Calculated properties

Calculations on Y incorporated on the Ge sublattice paired with Y incorporated on the Ge sublattice in alpha-quartz germanium dioxide (charge -1, spin 1/2, about C1 symmetry, nucleus: Ge with 4 O at 1.73 to 1.77 Å, 2.81 Å from the atom with the most spin) with r2SCAN on HSE06 geometries (remark: this charge is never the stable one) yield a quadrupole coupling eQVzz/h of ⁷³Ge of -24.0 MHz and a net spin on the atom (in its Voronoi cell) of -0.004 electrons. Calculations on Ge incorporated on the La sublattice paired with Si incorporated on the La sublattice in hexagonal lanthanum oxide in P-3m1 (charge +1, spin 1/2, about C1 symmetry, nucleus: Ge with 3 O at 1.80 to 1.87 Å, part of the defect and with the most spin) with PBEsol on HSE06 geometries (remark: this charge is never the stable one) yield a quadrupole coupling eQVzz/h of ⁷³Ge of -23.4 MHz and a net spin on the atom (in its Voronoi cell) of 0.439 electrons. With PBEsol on HSE06 geometries, we obtain for Ge incorporated on the Si sublattice paired with Mg incorporated on the Si sublattice in beta-silicon nitride (charge -1, spin 1/2, about Cs symmetry, nucleus: Ge with 4 N at 1.81 to 1.82 Å, part of the defect, 1.82 Å from the atom with the most spin) a quadrupole coupling eQVzz/h of ⁷³Ge of -10.9 MHz and a net spin on the atom (in its Voronoi cell) of 0.001 electrons. With PBEsol on HSE06 geometries, we obtain for Ge on Y's site next to N on O's site in cubic Y2O3 in Ia-3 (charge +3, spin 1/2, on the Y site with 6 O at a mean 2.28 Å, about C1 symmetry, nucleus: Ge with 4 O at 1.85 to 1.94 Å and 1 N at 1.90 Å, part of the defect, 1.9 Å from the atom with the most spin) a quadrupole coupling eQVzz/h of ⁷³Ge of -9.69 MHz and a net spin on the atom (in its Voronoi cell) of -0.003 electrons. Calculations on F incorporated on the O sublattice paired with Ge incorporated on the Zr sublattice in monoclinic zirconia (charge 0, spin 1/2, on the O site with 3 Zr at a mean 2.09 Å, about C1 symmetry, nucleus: Ge with 4 O at 1.83 to 2.23 Å, part of the defect and with the most spin) with DD-PBE0 on HSE06 geometries (remark: this charge is never the stable one) yield a quadrupole coupling eQVzz/h of ⁷³Ge of 31.5 MHz and a net spin on the atom (in its Voronoi cell) of 0.469 electrons. Calculations on B incorporated on the C sublattice paired with Ge incorporated on the Si sublattice in 4H-silicon carbide (4H polytype, charge +1, spin 1, on the hexagonal site of Si and the quasi-cubic site of C, about C1 symmetry, nucleus: Ge with 3 C at 1.94 to 1.96 Å and 1 B at 2.04 Å, part of the defect, 2.04 Å from the atom with the most spin) with PBEsol on HSE06 geometries (remark: the ground state is unsure; the sign means little, as η is near 1) yield a quadrupole coupling eQVzz/h of ⁷³Ge of 13.4 MHz. Calculations on Ge on Al's site next to Ge on Al's site in wurtzite AlN in P63mc (charge +1, spin 1/2, about Cs symmetry, nucleus: Ge with 4 N at 1.82 to 1.89 Å, part of the defect, 3.22 Å from the atom with the most spin) with HSE06 hybrid DFT (remark: this charge is never the stable one) yield a quadrupole coupling eQVzz/h of ⁷³Ge of -9.62 MHz, a field-gradient asymmetry η of 0.81, a net spin on the atom (in its Voronoi cell) of 0.018 electrons, a net s spin on the atom (in its PAW sphere) of 0.001 electrons, a net p spin on the atom (in its PAW sphere) of 0.005 electrons and a net d spin on the atom (in its PAW sphere) of 0.004 electrons. Calculations on Ge on Al's site next to Ge on Al's site in α-Al2O3 in R-3c (charge +1, spin 1/2, about C3 symmetry, nucleus: Ge with 3 O at 1.89 Å, part of the defect and with the most spin) with HSE06 hybrid DFT (remark: this charge is never the stable one) yield a quadrupole coupling eQVzz/h of ⁷³Ge of -21.3 MHz, a field-gradient asymmetry η of 0.00, a net spin on the atom (in its Voronoi cell) of 0.407 electrons, a net s spin on the atom (in its PAW sphere) of 0.408 electrons, a net p spin on the atom (in its PAW sphere) of 0.023 electrons and a net d spin on the atom (in its PAW sphere) of 0.001 electrons.